DFT results

Calculations on a (11-20)-oriented surface of lanthanum oxyselenide (La2O2Se) (space group P-3m1) (t_film = 6.1 Å) with HSE06@PBE yield an ionization potential of 4.55 eV. Calculations on the (11-20) surface of Mg4S2SeTe (space group P3m1) (8.4 Å film) with PBEsol yield a calculated band gap Eg of 2.45 eV. With r2SCAN, we obtain for B1 zirconium(III) nitride a DOS near EF (about ±0.4 eV) of 0.304 states/eV per atom. With PBE, we obtain for a neutral vacancy on the germanium sublattice in TiCs2Ge3O9 (space group P63/m) (periodic cell with 30 atoms) a net spin magnetic moment per cell of 3.999 μB and a maximum local spin moment of 0.829 μB.